Calculated properties

Cr substituting for B in BN (F-43m) (net spin 3 μB at charge 0 and 4 μB at charge -1) was studied in HSE06, where its configuration coordinate displacement ΔQ for the 0/-1 transition equals 0.95 amu^½ Å and its maximum atomic displacement between charge states 0 and -1 equals 0.10 angstrom.